Calculated properties

SrEuMg4Sb4 [P2/m]
functional: PET-OMat-S (machine-learned potential)
heat of formation: -0.74 eV/atom

ordered ZnS0.2Se0.8 [R3m, no. 160]
functional: AM05
remark: doubtful: it includes the strain energy of another functional's geometry
heat of formation: -0.67 eV/atom

vanadium niobium oxide VNbO5 [Pm, no. 6]
functional: DFT-PBE
remark: doubtful: it includes the strain energy of another functional's geometry
heat of formation: -2.34 eV/atom

Hf2ZrTiO8 [Pm]
functional: DFT-PBEsol
heat of formation: -3.47 eV/atom

AgAlSSe [R3m, no. 160]
functional: MACE-MPA-0 (machine-learned potential)
heat of formation: -0.54 eV/atom

Ge9Si [R3m]
functional: DFT-r2SCAN
remark: doubtful: it includes the strain energy of another functional's geometry
heat of formation: 0.01 eV/atom

Al3As2Sb [Imm2, no. 44]
functional: DFT-PBE
heat of formation: -0.36 eV/atom

TaNb2Ru9 [P4/mmm]
functional: optB88-vdW
remark: doubtful: it includes the strain energy of another functional's geometry
heat of formation: -0.17 eV/atom

PbZn5Se3Te3 [P3m1]
functional: DFT-PBEsol
heat of formation: -0.43 eV/atom

YScBN3 [P3m1, no. 156]
functional: DFT-PBEsol
heat of formation: -0.71 eV/atom

Au2AgIn [P-6m2]
functional: PET-OMat-S (machine-learned potential)
heat of formation: -0.08 eV/atom

intermetallic Mn2Fe3CoNi4 [P4mm, no. 99]
functional: DFT-PBE
heat of formation: 0.00 eV/atom